1. LuGe (lutetium monogermanide) in Cmcm: hybrid DFT (HSE06) calculated band gap 0.00 eV
2. ZrMoWO8 in Cm: HSE12s calculated band gap 4.44 eV
3. RhSn in C2/m: mBEEF calculated band gap 0.00 eV
4. C$_{14}$H$_{16}$Ag$_{2}$N$_{6}$O$_{8}$ in P$\bar{1}$, 2 GPa: GW (G₀W₀@r2SCAN) calculated band gap 4.80 eV
5. Ir5Ni3 in I-4m2, -0.8% biaxial strain in the (001) plane: hybrid DFT (HSE06) calculated band gap 0.00 eV
6. 9R-barium metasilicate: DSH calculated band gap 6.93 eV
7. Sn$_{6}$H$_{18}$F$_{2}$N$_{2}$Pd in C2/m, 3 GPa: GW (G₀W₀@PBE) calculated band gap 3.17 eV
8. Mg2LaTaO6 in R-3, at 5 GPa: hybrid DFT (HSE06) calculated band gap 5.96 eV
9. C44H34N2O6 in P-1: DFT (LDA) calculated band gap 0.95 eV
10. Cd$_{3}$GeS$_{3}$Te in Amm2: DFT-PBEsol calculated band gap 0.78 eV
11. BaYCu$_{2}$Ga$_{2}$ in P$\bar{3}$m1, under uniaxial strain of -1.2% in the [1$\bar{1}$00] direction: DFT (r2SCAN) calculated band gap 0.00 eV
12. BaSc$_{4}$O$_{7}$ in Pmn2$_{1}$, fixed BaGa$_{4}$O$_{7}$ cell: PBE0 calculated band gap 6.32 eV